Simulation summary

copper mercury plutonium oxide CuHgPuO$_5$ (C2/c, no. 15)
functional: r2SCAN+U
electrons per atom (filled shells, Pu 5f): 4.8
band centre from the valence band top (filled shells, Pu 5f): -1.96 eV
electrons per atom (filled shells, O 2p): 4.7
band centre from the valence band top (filled shells, O 2p): -3.09 eV

magnesium gold germanide MgAu$_2$Ge (P2$_1$/m, no. 11)
functional: r2SCAN
energy of formation: -0.23 eV per atom

Fe3Au2 (I4/mmm)
functional: r2SCAN
absorption of a small sphere in water (400 to 700 nm): 18 μm²/μm³
absorption of a small sphere in water (700 to 1350 nm): 4.4 μm²/μm³

Ti-Nb-Co compound TiNbCo (Cmcm, no. 63)
functional: r2SCAN
mean Bader charge (Ti): 1.12 e
mean Bader charge (Nb): -0.02 e
mean Bader charge (Co): -1.10 e

Ca$_4$AsNTe (Cmcm, no. 63)
functional: r2SCAN+rVV10 shifted to the HSE06 gap
calculated onset above band gap: 0.36 eV
onset of direct absorption at 10 per μm: 2.76 eV
direct absorption at 589 nm: 1.9 per μm
efficiency of an ideal solar cell 0.5 μm thick by direct absorption: 18.4 %

LiY$_3$GeS$_7$ (P6$_3$, no. 173)
functional: r2SCAN
energy above hull: 0.0 meV/atom
cohesive energy: 5.03 eV/atom
density: 3.87 g/cm³
experiment: density = 3.962 g/cm³ (hexagonal, X-ray density)

lithium lead tin chloride Li$_2$PbSnCl$_8$ (P$\bar{1}$, no. 2)
functional: r2SCAN+rVV10
electrons per atom (filled shells, Pb 6s): 2.0
band centre from the valence band top (filled shells, Pb 6s): -5.87 eV
electrons per atom (filled shells, Pb 6p): 1.2
electrons per atom (filled shells, Sn 5s): 1.1
band centre from the valence band top (filled shells, Sn 5s): -8.31 eV
electrons per atom (filled shells, Sn 5p): 1.8

Mg-Cu-In compound MgCu$_2$In (P6$_3$/mmc, no. 194)
functional: r2SCAN
states at the Fermi level: 0.27 per eV per atom

C$_{10}$H$_{11}$NO$_2$S (P$\bar{1}$, no. 2)
functional: r2SCAN+rVV10
volume: 9.5 Å³ per atom

lutetium carbodiimide (R32, no. 155)
functional: r2SCAN
field gradient Vzz (N): 1.80 ×10²¹ V/m²
field gradient's asymmetry (N): 0.50
quadrupole coupling size (N): 0.889 MHz
highest NQR line (N): 0.777 MHz

Hf-Co-Cu compound HfCo$_2$Cu (P4/mmm, no. 123)
functional: r2SCAN
mean interband ε2 from 800 to 2500 nm: 25

Ir(SO4)2 (C2/m)
functional: r2SCAN+rVV10
mean electron mass: 10.00 electron masses

Ba3GeAs4 (Pnma)
functional: r2SCAN+rVV10
mean electron mass: 0.68 electron masses

TlRa2BiO6 (I4/m)
functional: r2SCAN
electron density of states mass: 1.2 m_e
effective density of conduction states at 300 K: 3.1e+19 per cm³
hole mass: 0.92 m_e
hole density of states mass: 5.3 m_e
effective density of valence states at 300 K: 3e+20 per cm³
distance to the next valence band: 0.03 eV

potassium metathioborate (R$\bar{3}$c, no. 167)
functional: r2SCAN
electrons per atom (filled shells, K 3p): 6.0
band centre from the valence band top (filled shells, K 3p): -12.97 eV
electrons per atom (filled shells, B 2p): 2.3
electrons per atom (filled shells, S 3p): 4.6
band centre from the valence band top (filled shells, S 3p): -2.35 eV

strontium scandium zirconium oxide Sr$_2$ScZrO$_6$ (P2$_1$/c, no. 14)
functional: r2SCAN
resistivity times mean free path along worst axis: 43.8 ×10⁻¹⁶ Ω m²
spin polarisation of current: -100 %

Sc-Ag-Ga compound ScAg$_2$Ga (F$\bar{4}$3m, no. 216)
functional: r2SCAN
wavelength (dip in reflectance): 420 nm
reflectance (dip in reflectance): 34 %

C$_{17}$H$_{17}$NO$_4$Zn (C2, no. 5)
functional: r2SCAN+rVV10
electrons per atom (filled shells, C 2p): 2.8
band centre from the valence band top (filled shells, C 2p): -4.72 eV
electrons per atom (filled shells, O 2p): 4.8
band centre from the valence band top (filled shells, O 2p): -3.45 eV

lanthanum nickel oxide La$_2$Ni$_2$O$_5$ (P4$_2$/m, no. 84)
functional: r2SCAN+U
elastic constant (C16): 23.7 GPa

ZrGa2Al (I-4m2)
functional: r2SCAN
reflectance (450 nm): 56 %
reflectance (550 nm): 51 %
reflectance (633 nm): 46 %
reflectance (650 nm): 46 %

barium gold indium germanide BaAuInGe$_2$ (I4mm, no. 107)
functional: r2SCAN
width of hyperbolic range: 0.51 eV
mean interband ε2 from 800 to 2500 nm: 28

rubidium copper americium chloride Rb$_2$CuAmCl$_6$ (C2/m, no. 12)
functional: r2SCAN+rVV10
mean Bader basin volume (Rb): 28.6 Å³
mean Bader basin volume (Cu): 11.5 Å³
mean Bader basin volume (Am): 20.0 Å³
mean Bader basin volume (Cl): 31.0 Å³

K$_2$NpSbSe$_4$ (P2/m, no. 10)
functional: HSE06
calculated least direct gap: 1.66 eV

Zn5Al2 (P4/mbm)
functional: r2SCAN
nearest neighbours (Zn–Zn): 2.56 Å
nearest neighbours (Zn–Al): 2.66 Å

AcHfIrO6 (P312)
functional: r2SCAN
mean Bader basin volume (Ac): 22.8 Å³
mean Bader basin volume (Hf): 10.0 Å³
mean Bader basin volume (Ir): 11.4 Å³
mean Bader basin volume (O): 14.8 Å³

Zr-Rh-Pt-Zn compound Zr$_3$RhPt$_2$Zn$_3$ (P$\bar{6}$2m, no. 189)
functional: r2SCAN
plasma frequency: 3.27 eV
rms Fermi velocity: 3.34 ×10⁵ m/s
resistivity times mean free path: 16.6 ×10⁻¹⁶ Ω m²
lowest plasma frequency: 2.97 eV
highest plasma frequency: 3.81 eV
resistivity times mean free path along best axis: 13.2 ×10⁻¹⁶ Ω m²

CrRu4Al3 (P4/mmm)
functional: r2SCAN
states at the Fermi level: 0.60 per eV per atom

Mg-In-Sn compound Mg$_5$In$_2$Sn (I4/mmm, no. 139)
functional: r2SCAN
states at Fermi level with spin-orbit coupling: 0.38 per eV per atom

lanthanum yttrium chromium oxide LaYCr$_2$O$_8$ (I$\bar{4}$m2, no. 119)
functional: r2SCAN+U
mean electron mass: 5.20 electron masses

RbSbS$_3$ (P2$_1$, no. 4)
functional: r2SCAN+rVV10 shifted to the HSE06 gap
calculated onset above band gap: 0.18 eV
onset of direct absorption at 10 per μm: 3.08 eV
direct absorption at 589 nm: 0.00 per μm
efficiency of an ideal solar cell 0.5 μm thick by direct absorption: 8.6 %

Sc-Mn-Rh-Pt compound ScMnRhPt (F$\bar{4}$3m, no. 216)
functional: r2SCAN
unscreened plasma energy of free electrons: 4.34 eV
lowest plasmon: 11.95 eV
plasmonic quality −ε1/ε2 at 633 nm: 0.36
sunlight absorbed by an opaque piece: 41 %
daylight through a 10 nm film: 36 %
mean interband ε2 from 800 to 2500 nm: 41

CaZnAsCl (R$\bar{3}$m, no. 166)
functional: r2SCAN+rVV10 shifted to the HSE06 gap
refractive index at long wavelengths: 2.55
electronic permittivity: 6.52
refractive index at 589 nm: 2.81
birefringence at long wavelengths: 0.141
birefringence at 589 nm: 0.264
onset of direct absorption at 1 per μm: 2.52 eV